{"formula": "reaction TiO(CH3CH(CH3)O)2* → Ti(CH3CH(CH3)O)2* + O* on N/Ti-terminated TiN(100)", "xc": "harmonic transition-state theory on r2SCAN+rVV10//rev-vdW-DF2", "remark": "the same calculation in rev-vdW-DF2 missed its lab check on barriers", "log10 of the forward rate constant in s⁻¹ (200 °C)": -15.7, "log10 of the forward rate constant in s⁻¹ (300 °C)": -10.6, "log10 of the forward rate constant in s⁻¹ (400 °C)": -7.0, "log10 of the backward rate constant in s⁻¹ (300 °C, per site at unit coverages)": 4.7}
{"formula": "surface decomposition of AlHI* to AlH* + I* on the Al termination of Ni2Al3(10-11)", "xc": "harmonic transition-state theory on RPBE//rev-vdW-DF2", "remark": "the saddle has no imaginary mode on a rigid slab", "log10 of the forward rate constant in s⁻¹ (200 °C)": 7.4, "log10 of the forward rate constant in s⁻¹ (300 °C)": 8.3, "log10 of the forward rate constant in s⁻¹ (400 °C)": 8.9, "log10 of the backward rate constant in s⁻¹ (300 °C, per site at unit coverages)": 5.2}
{"formula": "dissociation of adsorbed HCOOH into adsorbed COOH and H on CH2CHCH2-precovered Rh(111) (3.0 CH2CHCH2 per nm²)", "case": "lateral cell area: 1.01 nm²", "xc": "harmonic transition-state theory on optB88-vdW//rev-vdW-DF2", "remark": "the same calculation in rev-vdW-DF2 missed its lab check on clean surfaces' barriers", "log10 of the forward rate constant in s⁻¹ (200 °C)": 8.9, "log10 of the forward rate constant in s⁻¹ (300 °C)": 9.6, "log10 of the forward rate constant in s⁻¹ (400 °C)": 10.0}
{"formula": "the reaction Al(acac)(CH3)2* → Al(CH3)2* + acac* on Ru(10-11)", "case": "acac: acetylacetonate", "xc": "harmonic transition-state theory on optB88-vdW//rev-vdW-DF2", "remark": "the same calculation in rev-vdW-DF2 missed its lab check on barriers; the path may rise further; only an estimate, as no saddle converged", "log10 of the forward rate constant in s⁻¹ (200 °C)": -2.6, "log10 of the forward rate constant in s⁻¹ (300 °C)": 0.4, "log10 of the forward rate constant in s⁻¹ (400 °C)": 2.5, "log10 of the backward rate constant in s⁻¹ (300 °C, per site at unit coverages)": 4.9, "log10 of the reaction probability per collision from the gas (300 °C)": 0.0}
{"formula": "surface reaction CH3CO_ads → CH2CO_ads + H_ads on RuAl(110), Al/Ru termination", "xc": "harmonic transition-state theory on RPBE//rev-vdW-DF2", "log10 of the forward rate constant in s⁻¹ (200 °C)": 7.7, "log10 of the forward rate constant in s⁻¹ (300 °C)": 8.6, "log10 of the forward rate constant in s⁻¹ (400 °C)": 9.2, "log10 of the backward rate constant in s⁻¹ (300 °C, per site at unit coverages)": 9.0}
{"formula": "reaction Si3H8* → SiH3SiH2SiH2* + H* on Si-terminated tetragonal WSi2(112) precovered with 4.0 N(CH3)2 per nm²", "case": "lateral cell area: 1.24 nm²", "xc": "harmonic transition-state theory on r2SCAN+rVV10//rev-vdW-DF2", "remark": "the same calculation in rev-vdW-DF2 missed its lab check on clean surfaces' barriers", "log10 of the forward rate constant in s⁻¹ (200 °C)": 4.4, "log10 of the forward rate constant in s⁻¹ (300 °C)": 5.7, "log10 of the forward rate constant in s⁻¹ (400 °C)": 6.5, "log10 of the backward rate constant in s⁻¹ (300 °C, per site at unit coverages)": 0.7, "log10 of the reaction probability per collision from the gas (300 °C, if the layer doesn't block it)": -7.4}
{"formula": "the reaction BH3* + F* → BH2* + HF* on Mo(321) precovered with 10.8 F per nm²", "case": "1.11 nm² cell", "xc": "harmonic transition-state theory on RPBE//rev-vdW-DF2", "remark": "the layer rearranges into a higher form than its reference, and a lower one may exist", "log10 of the forward rate constant in s⁻¹ (200 °C, per site at unit coverages)": 2.7, "log10 of the forward rate constant in s⁻¹ (300 °C, per site at unit coverages)": 4.6, "log10 of the forward rate constant in s⁻¹ (400 °C, per site at unit coverages)": 6.0}
{"formula": "reaction of adsorbed N2H4 with adsorbed Cl to give adsorbed NH2NH and adsorbed HCl on Ir(111) pre-covered with 7.8 Cl atoms per nm²", "case": "lateral cell area: 1.03 nm²", "xc": "harmonic transition-state theory on optB88-vdW//rev-vdW-DF2", "remark": "the same calculation in rev-vdW-DF2 missed its lab check on clean surfaces' barriers; the layer rearranges into a higher form than its reference, and a lower one may exist; the barrier may be too high, as the path starts above the reactants' lowest state; the search may have missed a lower arrangement of the layer", "log10 of the forward rate constant in s⁻¹ (200 °C, per site at unit coverages)": 3.2, "log10 of the forward rate constant in s⁻¹ (300 °C, per site at unit coverages)": 5.1, "log10 of the forward rate constant in s⁻¹ (400 °C, per site at unit coverages)": 6.4}
{"formula": "the reaction Al(CH3CH(CH2)CH3)2* → Al(CH3CH(CH2)CH3)* + CH3CH(CH2)CH3* on Al-terminated NiAl(100)", "xc": "harmonic transition-state theory on RPBE//rev-vdW-DF2", "remark": "the saddle has no imaginary mode on a rigid slab; the barrier may be too low, as DFT didn't follow the whole path", "log10 of the forward rate constant in s⁻¹ (200 °C)": 11.6, "log10 of the forward rate constant in s⁻¹ (300 °C)": 11.8, "log10 of the forward rate constant in s⁻¹ (400 °C)": 11.9, "log10 of the backward rate constant in s⁻¹ (300 °C, per site at unit coverages)": 2.1}
{"formula": "SiBr2CH3* → SiBrCH3* + Br* on the Si-terminated (10-11) surface of hexagonal MoSi2", "xc": "harmonic transition-state theory on rev-vdW-DF2", "remark": "this method missed its lab check on barriers; no saddle, as the path falls straight to the products", "log10 of the forward rate constant in s⁻¹ (200 °C)": 12.1, "log10 of the forward rate constant in s⁻¹ (300 °C)": 12.2, "log10 of the forward rate constant in s⁻¹ (400 °C)": 12.2}
{"formula": "CH3CHCH* → CH2CHCH* + H* step on the (001) face of Al/Cu-terminated η2-CuAl, indexed with b < c < a", "xc": "harmonic transition-state theory on rev-vdW-DF2", "remark": "this method missed its lab check on barriers", "log10 of the forward rate constant in s⁻¹ (200 °C)": 2.4, "log10 of the forward rate constant in s⁻¹ (300 °C)": 4.1, "log10 of the forward rate constant in s⁻¹ (400 °C)": 5.3, "log10 of the backward rate constant in s⁻¹ (300 °C, per site at unit coverages)": 3.4}
{"formula": "SiH4* dissociation to SiH3* + H* on the (10-12) face of Si-terminated NbSi2 carrying 7.8 CH3 per nm²", "case": "lateral cell area: 1.53 nm²", "xc": "harmonic transition-state theory on RPBE//rev-vdW-DF2", "remark": "the surface itself rearranges; the layer rearranges into a higher form than its reference, and a lower one may exist; may include a further rebuilding of the surface; the reactant is unbound in this method, so this means little", "log10 of the forward rate constant in s⁻¹ (200 °C)": 13.0, "log10 of the forward rate constant in s⁻¹ (300 °C)": 13.1, "log10 of the forward rate constant in s⁻¹ (400 °C)": 13.1}